Relaxed structures from a DFT study of an N vacancy near the interface of Al2SiO5 on GaN(0001)

They can include metastable forms and reference structures, such as a clean host or a free molecule. Learned potentials proposed many of the starting structures, and made any amorphous part.

A periodic cell (Al30Ga75H4N74O76Si15, charge -1), relaxed in HSE06:
274
Lattice="11.4785 0 0 -0.4415 11.47 0 0.5053 -0.5656 23.5528" pbc="T T T"
N 3.594 0.915 0.047
N 11.255 4.801 0.049
N 4.976 6.267 0.027
N 10.312 7.825 -0.002
N 4.067 9.25 0.02
N 0.483 1.666 0.059
N 8.096 5.548 0.098
N 7.227 8.603 0.083
N 9.383 10.862 0.064
N 2.712 3.951 0.177
Ga 0.794 8.131 0.264
Ga 8.471 0.714 0.497
Ga 5.387 1.498 0.5
Ga 7.593 3.729 0.554
Ga 4.521 4.5 0.62
Ga 9.897 6.031 0.63
Ga 6.705 6.811 0.646
Ga 5.816 9.805 0.599
Ga 2.789 10.543 0.616
Ga 2.249 2.184 0.709
Ga 10.727 3.029 0.661
Ga 3.577 7.417 0.673
Ga 8.98 9.057 0.697
Ga -0.315 11.348 0.685
Ga 1.549 5.388 0.766
N 8.484 0.674 2.481
N 5.409 1.437 2.486
N 7.615 3.727 2.526
N 0.605 8.292 2.49
N 2.309 2.169 2.638
N 10.706 2.962 2.607
N 4.533 4.482 2.594
N 9.842 6.028 2.588
N 6.744 6.793 2.604
N 8.971 9.081 2.622
N 5.86 9.871 2.554
N 2.77 10.605 2.572
N -0.328 11.359 2.613
N 1.445 5.247 2.714
N 3.669 7.55 2.654
Ga 6.73 0.179 3.17
Ga 3.655 0.905 3.205
Ga 0.543 1.673 3.248
Ga 8.928 2.452 3.171
Ga 5.855 3.213 3.177
Ga 2.775 3.965 3.237
Ga 11.152 4.749 3.237
Ga 8.07 5.516 3.189
Ga 4.98 6.266 3.221
Ga 1.889 7.06 3.235
Ga 10.34 7.813 3.182
Ga 7.184 8.58 3.2
Ga 4.096 9.336 3.208
Ga 1.006 10.052 3.183
Ga 9.371 10.878 3.203
N 6.736 0.172 5.136
N 8.938 2.449 5.134
N 5.854 3.213 5.14
N 3.648 0.917 5.168
N 0.551 1.679 5.2
N 2.769 3.965 5.195
N 11.148 4.742 5.188
N 8.063 5.512 5.152
N 4.972 6.27 5.175
N 1.883 7.054 5.202
N 10.289 7.82 5.16
N 7.174 8.583 5.161
N 4.09 9.348 5.172
N 1 10.104 5.163
N 9.378 10.879 5.158
Ga 11.59 -0.111 5.812
Ga 8.499 0.676 5.786
Ga 5.407 1.439 5.783
Ga 2.324 2.188 5.818
Ga 10.7 2.96 5.789
Ga 7.617 3.724 5.768
Ga 4.532 4.49 5.792
Ga 1.446 5.26 5.786
Ga 9.834 6.034 5.769
Ga 6.731 6.791 5.776
Ga 3.657 7.556 5.795
Ga 0.569 8.332 5.818
Ga 8.947 9.085 5.777
Ga 5.849 9.857 5.791
Ga 2.759 10.605 5.813
N 8.506 0.678 7.741
N 5.393 1.45 7.734
N 10.706 2.964 7.744
N 7.613 3.723 7.726
N 4.518 4.499 7.744
N 1.446 5.264 7.744
N 9.84 6.033 7.72
N 6.719 6.792 7.73
N 3.658 7.555 7.748
N 8.941 9.087 7.741
N 5.839 9.862 7.749
N 11.575 -0.107 7.787
N 2.314 2.19 7.79
N 0.575 8.351 7.78
N 2.754 10.606 7.786
Ga 6.728 0.187 8.346
Ga 11.162 4.752 8.345
Ga 8.063 5.525 8.305
Ga 3.651 0.911 8.409
Ga 0.531 1.683 8.388
Ga 8.945 2.463 8.372
Ga 5.835 3.235 8.366
Ga 2.761 3.995 8.386
Ga 4.956 6.274 8.398
Ga 1.898 7.049 8.376
Ga 10.282 7.818 8.353
Ga 7.168 8.575 8.359
Ga 4.079 9.32 8.419
Ga 9.359 10.859 8.415
Ga 0.997 10.129 8.464
N 8.078 5.539 10.233
N 6.718 0.222 10.272
N 8.955 2.485 10.335
N 5.822 3.256 10.313
N 11.172 4.75 10.301
N 1.899 7.049 10.312
N 10.309 7.806 10.292
N 7.149 8.566 10.302
N 3.646 0.91 10.38
N 0.509 1.685 10.356
N 2.746 3.998 10.358
N 4.946 6.252 10.36
N 4.077 9.294 10.376
N 9.312 10.856 10.399
N 0.981 10.167 10.482
Ga 9.835 6.034 10.841
Ga 5.41 1.46 10.942
Ga 2.294 2.199 10.878
Ga 7.604 3.786 10.853
Ga 1.437 5.296 10.945
Ga 6.725 6.773 10.88
Ga 0.584 8.317 10.927
Ga 5.849 9.88 10.898
Ga 11.487 -0.069 11.042
Ga 8.444 0.713 10.965
Ga 10.707 3.001 10.964
Ga 4.505 4.499 11.034
Ga 8.917 9.015 10.996
Ga 3.64 7.516 11.098
Ga 2.819 10.586 11.103
H 9.039 8.661 12.481
O 5.998 10.346 12.611
O 2.231 2.098 12.741
O 7.569 3.832 12.7
O 9.79 5.669 12.689
O 6.853 6.416 12.671
O 0.937 8.176 12.737
O 8.338 1.097 12.836
O 5.453 1.821 12.801
O 1.182 5.451 12.847
O 11.074 0.382 12.894
O 11.103 3.16 12.871
O 4.165 4.158 12.907
O 3.553 7.081 12.876
O 3.302 10.458 12.871
Al 7.104 2.273 13.427
Al 0.612 1.779 13.499
Al 11.139 4.833 13.471
Al 8.191 5.438 13.494
Al 3.862 2.244 13.601
Al 2.149 6.649 13.777
Al 9.495 0.198 13.89
O 8.136 10.103 13.989
Si 6.451 10.084 14.095
Si 0.544 8.815 14.166
Al 6.364 7.05 14.273
Si 4.283 4.765 14.434
O 1.338 10.192 14.412
Si 2.866 10.802 14.365
O 10.49 8.897 14.471
O 3.439 0.9 14.636
O 8.134 7.057 14.609
O 5.947 8.652 14.616
O 5.562 5.608 14.821
O 8.72 4.5 14.879
Al 8.832 8.657 14.851
O 7.078 2.421 15.099
O 4.09 3.258 15.132
O 2.954 5.51 15.074
O 1.141 7.53 15.052
O 6.48 -0.288 15.172
O 0.762 1.708 15.17
O 11.171 5.244 15.243
O 9.691 0.764 15.472
O 3.553 10.287 15.82
Si 9.747 4.754 16.017
Al 0.084 6.746 16.413
O 8.597 9.304 16.398
Al 1.052 0.815 16.552
Si 6.642 2.447 16.598
Al 5.615 -0.365 16.66
Al 3.601 2.404 16.744
O 5.282 1.518 16.84
O 10.094 3.349 16.798
O 0.766 10.572 16.827
O 1.774 3.497 16.905
Al 2.779 5.033 16.94
Al 9.467 1.381 17.021
O 9.697 6.1 16.956
O 2.672 0.976 17.289
O 6.545 3.888 17.256
O 1.474 6.182 17.35
O 11.156 8.153 17.362
Al 2.651 10.642 17.363
O 7.748 1.62 17.542
Al 11.707 3.228 17.633
O 3.914 6.592 17.633
O 11.305 1.385 17.847
O 3.97 3.872 17.766
O 6.719 6.714 17.803
Si 8.139 9.719 17.834
O 6.527 10.153 17.795
Si 0.392 9.426 17.928
O 2.024 9.054 18.135
O 4.197 10.803 18.201
O 9.353 -0.264 18.254
Al 8.445 6.709 18.269
Al 2.435 7.328 18.359
Si 5.304 6.878 18.533
Al 5.507 4.086 18.64
O 8.453 8.44 18.778
O 11.321 4.082 19.07
Al 10.759 0.171 19.246
O 4.949 8.299 19.222
Al 5.401 10.042 19.227
O 11.257 10.222 19.15
O 8.865 5.291 19.29
Al 7.546 1.757 19.422
O 9.185 2.535 19.412
O 5.277 5.594 19.598
O 6.197 2.842 19.678
Si 9.814 4.073 19.66
O 2.083 6.881 19.923
O 7.046 0.126 20.019
O 10.723 0.923 20.895
O 5.311 10.017 21.094
O 11.465 5.983 21.241
O 1.732 -0.345 21.282
O 7.693 2.06 21.348
O 10.172 3.757 21.282
O 9.296 7.395 21.297
O 2.905 9.086 21.255
O 7.981 9.853 21.34
O 1.45 2.671 21.35
O 4.597 2.926 21.424
O 6.255 7.524 21.399
O 0.151 8.703 21.38
Si 6.262 3.038 21.521
O 6.735 4.575 21.515
Si 2.27 6.619 21.489
Si 6.711 10.804 21.494
Al 9.464 2.131 21.556
O 2.215 4.935 21.621
Al 5.585 5.892 21.577
Al 4.549 8.457 21.637
Al 0.881 1.057 21.747
Al 0.442 4.327 21.686
O 3.944 6.726 21.679
Al 7.843 8.155 21.744
Si 10.806 7.332 21.782
Si 1.486 9.596 21.766
Al 3.021 3.388 21.89
H 4.021 0.336 22.583
H 8.549 5.01 22.633
H 9.899 10.219 22.6
N 7.164 -0.347 23.266
N 9.494 1.93 23.449
N 6.328 2.698 23.417
N 1.513 9.552 23.538

A periodic cell (Al30Ga75H4N74O76Si15, charge -1), relaxed in HSE06:
274
Lattice="11.4785 0 0 -0.4415 11.47 0 0.5053 -0.5656 23.5528" pbc="T T T"
N 0.483 1.688 0.05
N 11.204 4.787 0.032
N 10.332 7.835 0.038
N 4.057 9.304 0.017
N 0.991 10.066 0.019
N 3.564 0.918 0.109
N 2.736 3.994 0.072
N 8.06 5.563 0.091
N 4.91 6.277 0.054
N 7.184 8.604 0.092
N 9.367 10.866 0.058
Ga 8.445 0.723 0.485
Ga 5.366 1.494 0.54
Ga 10.698 3.019 0.647
Ga 7.599 3.734 0.572
Ga 4.532 4.51 0.632
Ga 1.476 5.378 0.625
Ga 9.861 6.034 0.621
Ga 6.65 6.818 0.633
Ga 3.58 7.519 0.618
Ga 5.805 9.839 0.598
Ga 2.765 10.565 0.636
Ga 2.243 2.231 0.702
Ga 0.683 8.212 0.678
Ga 8.939 9.063 0.683
Ga -0.328 11.368 0.666
N 8.463 0.687 2.478
N 5.392 1.441 2.524
N 7.608 3.74 2.544
N 2.288 2.203 2.631
N 10.689 2.98 2.597
N 4.514 4.49 2.603
N 1.437 5.285 2.612
N 9.819 6.045 2.585
N 6.718 6.803 2.602
N 3.62 7.567 2.617
N 0.551 8.332 2.629
N 8.939 9.096 2.618
N 5.83 9.884 2.56
N 2.737 10.62 2.594
N -0.349 11.381 2.604
Ga 6.714 0.187 3.185
Ga 3.634 0.929 3.211
Ga 0.524 1.697 3.24
Ga 8.915 2.463 3.176
Ga 5.842 3.224 3.182
Ga 2.75 3.998 3.221
Ga 11.146 4.77 3.206
Ga 8.045 5.527 3.193
Ga 4.949 6.284 3.201
Ga 10.263 7.821 3.233
Ga 7.151 8.591 3.197
Ga 4.067 9.35 3.211
Ga 0.982 10.115 3.242
Ga 9.348 10.894 3.199
Ga 1.875 7.057 3.257
N 6.72 0.181 5.148
N 8.924 2.459 5.137
N 5.837 3.227 5.145
N 3.627 0.932 5.173
N 0.534 1.692 5.194
N 2.743 3.986 5.181
N 11.139 4.758 5.163
N 8.045 5.523 5.155
N 4.948 6.287 5.161
N 1.863 7.061 5.207
N 10.258 7.83 5.186
N 7.153 8.594 5.16
N 4.067 9.357 5.173
N 0.979 10.125 5.195
N 9.361 10.889 5.157
Ga 11.564 -0.089 5.827
Ga 8.484 0.687 5.792
Ga 5.39 1.452 5.785
Ga 2.305 2.206 5.816
Ga 10.686 2.976 5.782
Ga 7.6 3.734 5.771
Ga 4.512 4.506 5.783
Ga 1.426 5.268 5.798
Ga 9.815 6.035 5.775
Ga 6.71 6.801 5.773
Ga 3.641 7.567 5.802
Ga 0.547 8.343 5.825
Ga 8.919 9.102 5.79
Ga 5.829 9.866 5.795
Ga 2.746 10.622 5.826
N 8.493 0.686 7.745
N 5.379 1.458 7.735
N 10.693 2.974 7.737
N 7.6 3.73 7.727
N 4.502 4.508 7.737
N 1.431 5.271 7.747
N 9.826 6.036 7.721
N 6.704 6.798 7.726
N 3.643 7.562 7.749
N 8.924 9.097 7.747
N 11.558 -0.095 7.794
N 2.3 2.2 7.787
N 0.56 8.36 7.781
N 5.824 9.868 7.751
N 2.742 10.617 7.792
Ga 6.714 0.194 8.348
Ga 8.048 5.531 8.308
Ga 3.637 0.922 8.413
Ga 0.519 1.695 8.391
Ga 8.934 2.471 8.374
Ga 5.822 3.244 8.364
Ga 2.749 4.002 8.388
Ga 11.147 4.757 8.352
Ga 4.943 6.28 8.4
Ga 1.884 7.058 8.377
Ga 10.266 7.824 8.353
Ga 7.151 8.579 8.362
Ga 4.065 9.328 8.424
Ga 9.343 10.868 8.424
Ga 0.983 10.14 8.465
N 8.068 5.542 10.235
N 6.708 0.225 10.274
N 8.947 2.488 10.336
N 5.814 3.26 10.31
N 11.162 4.751 10.302
N 1.889 7.054 10.307
N 10.298 7.809 10.288
N 7.138 8.566 10.301
N 3.638 0.916 10.383
N 0.502 1.69 10.356
N 2.736 4.003 10.356
N 4.938 6.256 10.359
N 4.065 9.299 10.375
N 9.302 10.859 10.402
N 0.972 10.174 10.476
Ga 9.826 6.037 10.842
Ga 5.403 1.465 10.944
Ga 2.285 2.204 10.886
Ga 7.596 3.789 10.857
Ga 1.428 5.302 10.941
Ga 6.716 6.776 10.891
Ga 0.572 8.323 10.921
Ga 5.838 9.88 10.896
Ga 11.479 -0.065 11.042
Ga 8.434 0.715 10.97
Ga 10.699 3.002 10.971
Ga 4.497 4.502 11.032
Ga 8.905 9.017 10.997
Ga 3.63 7.521 11.096
Ga 2.808 10.591 11.107
H 9.031 8.658 12.479
O 5.999 10.326 12.609
O 2.231 2.089 12.747
O 7.568 3.827 12.704
O 9.792 5.662 12.685
O 6.857 6.418 12.678
O 0.937 8.196 12.72
O 8.337 1.091 12.839
O 5.458 1.813 12.804
O 1.179 5.454 12.835
O 11.072 0.376 12.892
O 11.108 3.15 12.874
O 4.171 4.146 12.896
O 3.549 7.08 12.867
O 3.296 10.454 12.872
Al 7.107 2.268 13.439
Al 0.612 1.766 13.508
Al 11.142 4.826 13.466
Al 8.197 5.433 13.497
Al 3.866 2.228 13.604
Al 2.158 6.632 13.777
Al 9.494 0.184 13.889
O 8.136 10.091 13.993
Si 6.453 10.073 14.094
Si 0.547 8.815 14.155
Al 6.38 7.042 14.297
Si 4.298 4.748 14.421
O 1.341 10.188 14.428
Si 2.872 10.79 14.373
O 10.493 8.904 14.454
O 3.447 0.888 14.642
O 8.152 7.05 14.607
O 5.954 8.644 14.628
O 5.577 5.587 14.811
O 8.745 4.492 14.872
Al 8.843 8.651 14.854
O 2.962 5.488 15.044
O 1.138 7.521 15.031
O 7.091 2.43 15.11
O 4.104 3.245 15.125
O 6.478 -0.285 15.153
O 0.765 1.664 15.177
O 11.202 5.213 15.234
O 9.688 0.748 15.469
O 3.562 10.268 15.82
Si 9.778 4.731 16.009
Al 0.111 6.731 16.408
O 8.649 9.293 16.408
Al 1.08 0.784 16.563
Si 6.658 2.452 16.612
Al 5.637 -0.367 16.656
Al 3.623 2.39 16.75
O 5.302 1.513 16.837
O 10.107 3.321 16.789
O 1.788 3.478 16.892
Al 2.806 5.008 16.91
O 9.748 6.082 16.942
O 0.811 10.539 16.87
Al 9.479 1.359 17.02
O 2.696 0.959 17.294
O 6.56 3.881 17.289
O 1.53 6.188 17.295
O 11.181 8.129 17.376
Al 2.677 10.616 17.375
O 4.007 6.595 17.511
O 7.766 1.616 17.551
Al 0.244 3.209 17.624
O 6.82 6.814 17.591
O 3.986 3.866 17.756
Si 8.163 9.715 17.834
O 6.559 10.167 17.765
O 11.326 1.365 17.851
Si 0.428 9.384 17.964
Al 8.489 6.728 18.224
O 2.057 9.001 18.184
O 4.221 10.798 18.193
O 9.382 -0.268 18.258
Al 2.548 7.283 18.311
Si 5.422 6.917 18.369
Al 5.505 4.083 18.673
O 8.478 8.447 18.795
O 11.319 4.076 19.045
O 5.013 8.301 19.105
Al 10.795 0.15 19.247
Al 5.434 10.042 19.213
O 11.281 10.189 19.178
O 8.886 5.325 19.293
Al 7.515 1.745 19.421
O 9.147 2.565 19.468
O 5.509 5.685 19.457
O 6.141 2.796 19.696
Si 9.828 4.098 19.676
O 2.312 6.496 19.778
O 7.024 0.086 19.992
O 10.765 0.946 20.875
O 3.858 4.519 20.901
Si 2.68 5.71 21.109
O 5.298 9.969 21.079
O 11.376 5.974 21.232
O 2.89 9.075 21.235
O 1.702 -0.37 21.346
O 1.586 2.697 21.33
O 10.218 3.748 21.283
O 7.692 1.953 21.372
O 6.168 7.435 21.426
O 9.274 7.444 21.381
O 0.228 8.612 21.398
O 7.93 9.823 21.359
Al 9.472 2.137 21.519
Al 5.432 5.754 21.484
Si 6.67 10.792 21.491
O 4.736 2.117 21.606
Si 6.236 2.83 21.593
O 6.556 4.411 21.571
Al 4.494 8.426 21.644
Al 0.918 1.096 21.731
Al 0.508 4.398 21.692
Al 7.754 8.117 21.743
Al 3.303 3.111 21.765
O 3.828 6.729 21.788
Si 10.797 7.322 21.805
Si 1.497 9.564 21.782
H 4.068 0.396 22.642
H 8.522 5.008 22.624
H 9.869 10.221 22.594
N 7.134 -0.35 23.274
N 9.483 1.932 23.435
N 6.354 2.679 23.51

A periodic cell (Al30Ga75H4N74O76Si15, charge -2, net moment 1 μB), relaxed in HSE06:
274
Lattice="11.4785 0 0 -0.4415 11.47 0 0.5053 -0.5656 23.5528" pbc="T T T"
N 11.163 4.704 0.008
N 4.923 6.32 0.049
N 10.359 7.797 0.002
N 3.584 0.93 0.057
N 0.476 1.634 0.076
N 8.071 5.547 0.109
N 7.252 8.599 0.099
N 9.391 10.841 0.081
N 2.666 3.987 0.179
Ga 0.996 7.935 0.187
Ga 8.472 0.686 0.509
Ga 5.38 1.504 0.493
Ga 7.573 3.731 0.569
Ga 4.48 4.538 0.618
Ga 9.9 6.019 0.618
Ga 5.867 9.838 0.598
Ga 2.783 10.534 0.61
Ga 2.237 2.198 0.71
Ga 10.7 2.976 0.673
Ga 6.682 6.819 0.654
Ga 3.556 7.568 0.689
Ga 9.028 9.018 0.7
Ga -0.29 11.297 0.69
Ga 1.399 5.378 0.76
N 8.485 0.659 2.496
N 5.41 1.433 2.489
N 7.609 3.719 2.541
N 2.307 2.163 2.643
N 10.7 2.945 2.623
N 4.526 4.48 2.598
N 9.84 6.012 2.592
N 6.743 6.787 2.615
N 0.595 8.288 2.606
N 8.975 9.065 2.634
N 5.868 9.87 2.564
N 2.773 10.598 2.578
N -0.323 11.346 2.625
N 1.436 5.226 2.732
N 3.68 7.55 2.686
Ga 6.73 0.174 3.177
Ga 3.653 0.897 3.199
Ga 0.542 1.658 3.248
Ga 8.922 2.439 3.177
Ga 5.845 3.21 3.176
Ga 2.767 3.959 3.236
Ga 11.144 4.736 3.248
Ga 8.072 5.511 3.189
Ga 4.978 6.264 3.224
Ga 1.885 7.05 3.234
Ga 10.345 7.797 3.201
Ga 7.189 8.575 3.201
Ga 4.099 9.336 3.217
Ga 1.01 10.036 3.2
Ga 9.379 10.86 3.206
N 6.734 0.168 5.148
N 8.934 2.441 5.145
N 5.851 3.207 5.145
N 3.648 0.912 5.172
N 0.549 1.671 5.209
N 2.769 3.955 5.205
N 11.142 4.732 5.204
N 8.061 5.504 5.16
N 4.974 6.261 5.187
N 1.888 7.039 5.223
N 10.276 7.807 5.192
N 7.172 8.578 5.17
N 4.09 9.347 5.187
N 1.003 10.107 5.193
N 9.378 10.871 5.17
Ga 11.589 -0.117 5.82
Ga 8.499 0.667 5.79
Ga 5.404 1.434 5.784
Ga 2.322 2.181 5.817
Ga 10.697 2.951 5.792
Ga 7.613 3.718 5.768
Ga 4.53 4.484 5.793
Ga 1.445 5.251 5.787
Ga 9.829 6.025 5.78
Ga 6.731 6.785 5.777
Ga 3.657 7.55 5.794
Ga 0.569 8.323 5.808
Ga 8.944 9.078 5.785
Ga 5.848 9.852 5.795
Ga 2.759 10.602 5.822
N 5.391 1.446 7.74
N 7.61 3.718 7.732
N 4.516 4.494 7.75
N 9.836 6.026 7.735
N 6.718 6.788 7.736
N 11.571 -0.111 7.801
N 8.504 0.673 7.75
N 2.311 2.183 7.797
N 10.703 2.957 7.752
N 1.443 5.256 7.752
N 3.659 7.552 7.754
N 0.574 8.347 7.785
N 8.937 9.085 7.754
N 5.839 9.859 7.758
N 2.754 10.604 7.799
Ga 6.726 0.183 8.349
Ga 11.159 4.745 8.347
Ga 8.06 5.52 8.307
Ga 3.648 0.907 8.411
Ga 0.529 1.677 8.392
Ga 8.943 2.457 8.374
Ga 5.833 3.231 8.365
Ga 2.758 3.989 8.384
Ga 4.954 6.27 8.396
Ga 1.896 7.045 8.37
Ga 10.281 7.815 8.352
Ga 7.166 8.571 8.363
Ga 4.079 9.316 8.421
Ga 9.356 10.855 8.423
Ga 0.994 10.123 8.463
N 8.074 5.537 10.238
N 6.716 0.221 10.277
N 8.951 2.481 10.34
N 5.821 3.253 10.313
N 11.169 4.746 10.305
N 1.898 7.046 10.311
N 10.306 7.806 10.296
N 7.145 8.563 10.307
N 3.643 0.909 10.385
N 0.505 1.682 10.364
N 2.744 3.995 10.358
N 4.944 6.25 10.361
N 4.075 9.292 10.379
N 9.308 10.853 10.411
N 0.977 10.166 10.489
Ga 9.833 6.032 10.838
Ga 5.406 1.458 10.94
Ga 2.29 2.198 10.878
Ga 7.602 3.784 10.851
Ga 1.436 5.294 10.94
Ga 6.721 6.771 10.883
Ga 0.582 8.314 10.925
Ga 5.846 9.877 10.9
Ga 8.441 0.71 10.975
Ga 10.703 2.999 10.966
Ga 4.503 4.497 11.029
Ga 8.913 9.011 11.002
Ga 11.483 -0.071 11.051
Ga 3.638 7.515 11.096
Ga 2.816 10.584 11.103
H 9.024 8.652 12.488
O 6.004 10.344 12.612
O 2.226 2.107 12.741
O 7.566 3.837 12.698
O 9.788 5.672 12.687
O 6.851 6.421 12.675
O 0.936 8.172 12.736
O 8.334 1.105 12.846
O 5.448 1.824 12.797
O 1.182 5.453 12.841
O 11.065 0.389 12.905
O 11.098 3.163 12.874
O 4.166 4.163 12.901
O 3.55 7.086 12.875
O 3.308 10.455 12.869
Al 7.096 2.28 13.423
Al 0.609 1.784 13.5
Al 11.139 4.838 13.464
Al 8.19 5.442 13.491
Al 3.859 2.25 13.598
Al 2.143 6.656 13.772
Al 9.489 0.218 13.917
O 8.138 10.116 13.996
Si 6.454 10.09 14.098
Si 0.542 8.819 14.162
Al 6.366 7.054 14.28
Si 4.277 4.772 14.427
O 1.334 10.199 14.396
Si 2.865 10.805 14.359
O 10.488 8.905 14.463
O 3.434 0.903 14.624
O 8.136 7.065 14.608
O 5.952 8.657 14.62
O 5.555 5.613 14.819
O 8.714 4.507 14.877
Al 8.832 8.665 14.852
O 7.052 2.436 15.09
O 4.078 3.266 15.124
O 2.948 5.516 15.061
O 1.139 7.539 15.051
O 6.475 -0.281 15.169
O 0.759 1.704 15.169
O 11.172 5.251 15.23
O 9.676 0.787 15.5
O 3.548 10.29 15.812
Si 9.752 4.76 16.008
Al 0.081 6.75 16.414
O 8.599 9.316 16.397
Al 1.031 0.803 16.552
Si 6.617 2.446 16.589
Al 5.615 -0.347 16.661
Al 3.57 2.413 16.739
O 5.25 1.525 16.821
O 10.105 3.355 16.776
O 0.758 10.562 16.811
O 1.781 3.498 16.884
Al 2.784 5.042 16.934
O 9.706 6.106 16.945
Al 9.447 1.405 17.061
O 6.535 3.886 17.249
O 2.656 0.973 17.28
O 1.476 6.186 17.334
O 11.153 8.155 17.362
Al 2.647 10.646 17.354
O 7.7 1.592 17.522
Al 11.715 3.223 17.617
O 3.915 6.583 17.596
O 11.311 1.387 17.848
O 3.961 3.871 17.762
O 6.731 6.725 17.757
Si 8.143 9.725 17.836
O 6.529 10.162 17.795
Si 0.389 9.428 17.928
O 2.025 9.061 18.122
O 4.195 10.81 18.191
O 9.352 -0.259 18.256
Al 8.446 6.708 18.263
Al 2.448 7.336 18.34
Si 5.314 6.869 18.493
Al 5.499 4.082 18.635
O 8.454 8.44 18.77
O 11.322 4.08 19.047
O 11.251 10.233 19.14
O 4.943 8.29 19.163
Al 5.391 10.019 19.206
Al 10.75 0.178 19.258
O 9.189 2.523 19.275
O 8.856 5.272 19.261
Al 7.547 1.778 19.419
Si 9.805 4.046 19.619
O 5.297 5.598 19.557
O 6.181 2.843 19.676
O 2.064 6.889 19.891
O 7.095 0.155 20.038
O 10.696 0.918 20.91
O 5.336 10.016 21.047
O 10.147 3.712 21.233
O 11.436 5.939 21.226
O 2.924 9.112 21.243
O 1.703 -0.374 21.281
O 7.717 2.135 21.326
O 1.441 2.629 21.349
O 9.313 7.387 21.307
O 7.998 9.843 21.347
O 4.586 2.875 21.437
Si 2.285 6.578 21.445
O 6.272 7.537 21.392
O 0.163 8.674 21.361
Si 6.244 3.045 21.53
O 6.685 4.59 21.524
O 2.219 4.888 21.507
Si 6.73 10.799 21.483
Al 9.462 2.115 21.622
Al 5.574 5.924 21.596
O 3.959 6.736 21.599
Al 4.554 8.477 21.643
Al 0.429 4.291 21.658
Al 0.87 1.026 21.767
Si 10.83 7.305 21.795
Al 7.864 8.147 21.762
Si 1.49 9.568 21.778
Al 3.008 3.366 21.885
H 4.01 0.345 22.593
H 8.527 5.009 22.644
H 9.907 10.195 22.617
N 7.179 -0.324 23.25
N 6.307 2.717 23.423
N 9.462 1.903 23.484
N 4.653 8.778 23.546
N 1.526 9.514 23.535
